compound  space group  method  result
trigonal NbSeS  P-3m1, trigonal  r²SCAN+rVV10  Nb 4d electron count per atom (filled states) 4.0; Se 4p electron count per atom (filled states) 4.3; mean energy of the filled selenium 4p states measured from the Fermi level -2.92 eV; S 3p electron count per atom (filled states) 4.4; mean energy of the filled sulfur 3p states measured from the Fermi level -3.41 eV
orthorhombic Ta₂Ru₅Ge  Pbam, orthorhombic  r²SCAN  Ta 5d electron count per atom (filled states) 3.7; mean energy of the filled tantalum 5d states measured from the Fermi level -3.19 eV; Ru 4d electron count per atom (filled states) 7.3; mean energy of the filled ruthenium 4d states measured from the Fermi level -2.67 eV; Ge 4s electron count per atom (filled states) 1.3; mean energy of the filled germanium 4s states measured from the Fermi level -9.84 eV